Calculated properties

Ag2ZrSn (space group P4/mmm) by DFT-r2SCAN => mean imaginary dielectric constant ε₂ due to interband transitions at wavelengths of 800 to 2500 nm 23
Sc5Sb4Te (space group Immm) by r²SCAN+rVV10 => mean imaginary dielectric constant ε₂ due to interband transitions at wavelengths of 800 to 2500 nm 9.6
Ba2Pd6AuBi (space group R-3) by DFT-r2SCAN => mean imaginary dielectric constant ε₂ due to interband transitions at wavelengths of 800 to 2500 nm 35
HfNbMo4 (space group Cmmm) by DFT-r2SCAN => mean imaginary dielectric constant ε₂ due to interband transitions at wavelengths of 800 to 2500 nm 41
Th2RuPt3Si4 (space group P-4m2) by DFT-r2SCAN => mean imaginary dielectric constant ε₂ due to interband transitions at wavelengths of 800 to 2500 nm 19
ScPd14Ga (space group P4/mmm) by DFT-r2SCAN => mean imaginary dielectric constant ε₂ due to interband transitions at wavelengths of 800 to 2500 nm 51
Ba3Ge2Bi3 (space group C2/m) by r²SCAN+rVV10 => mean imaginary dielectric constant ε₂ due to interband transitions at wavelengths of 800 to 2500 nm 22
ThCr2Si2-type NdCo2P2 by DFT-r2SCAN => mean imaginary dielectric constant ε₂ due to interband transitions at wavelengths of 800 to 2500 nm 26
HoMo3B7 (space group Pnma) by DFT-r2SCAN => mean imaginary dielectric constant ε₂ due to interband transitions at wavelengths of 800 to 2500 nm 36
NbRh5Zn4 (space group P4/mmm) by DFT-r2SCAN => mean imaginary dielectric constant ε₂ due to interband transitions at wavelengths of 800 to 2500 nm 35
V4Ru5Ge (space group P4/mmm) by DFT-r2SCAN => mean imaginary dielectric constant ε₂ due to interband transitions at wavelengths of 800 to 2500 nm 42
BaRuAl4 (space group Pmma) by DFT-r2SCAN => mean imaginary dielectric constant ε₂ due to interband transitions at wavelengths of 800 to 2500 nm 23
MoSi2-type Ti2Zn (space group I4/mmm) by DFT-r2SCAN => mean imaginary dielectric constant ε₂ due to interband transitions at wavelengths of 800 to 2500 nm 24
La2NiRhGe4 (space group Amm2) by DFT-r2SCAN => mean imaginary dielectric constant ε₂ due to interband transitions at wavelengths of 800 to 2500 nm 26
La2Ru2I (space group P63/mmc) by r²SCAN+rVV10 => mean imaginary dielectric constant ε₂ due to interband transitions at wavelengths of 800 to 2500 nm 18
LaPdSnGe (space group Cmcm) by DFT-r2SCAN => mean imaginary dielectric constant ε₂ due to interband transitions at wavelengths of 800 to 2500 nm 23
NbRhZn (space group P-62m) by DFT-r2SCAN => mean imaginary dielectric constant ε₂ due to interband transitions at wavelengths of 800 to 2500 nm 38
MnFe4Al3 (space group P4/mmm) by DFT-r2SCAN => mean imaginary dielectric constant ε₂ due to interband transitions at wavelengths of 800 to 2500 nm 43
Pd6In2Bi (space group P-62m) by DFT-r2SCAN => mean imaginary dielectric constant ε₂ due to interband transitions at wavelengths of 800 to 2500 nm 38
Nb2GaN (space group P63/mmc) by DFT-r2SCAN => mean imaginary dielectric constant ε₂ due to interband transitions at wavelengths of 800 to 2500 nm 27
ordered Ba0.5Ca0.5MgSi (space group P-3m1) by DFT-r2SCAN => mean imaginary dielectric constant ε₂ due to interband transitions at wavelengths of 800 to 2500 nm 6.2
Sc2HfZn2 (space group Cmcm) by DFT-r2SCAN => mean imaginary dielectric constant ε₂ due to interband transitions at wavelengths of 800 to 2500 nm 27
ordered AuIn1.5Ga0.5 (space group P-4m2) by DFT-r2SCAN => mean imaginary dielectric constant ε₂ due to interband transitions at wavelengths of 800 to 2500 nm 37
CaPtInSn (space group Cmc21) by DFT-r2SCAN => mean imaginary dielectric constant ε₂ due to interband transitions at wavelengths of 800 to 2500 nm 27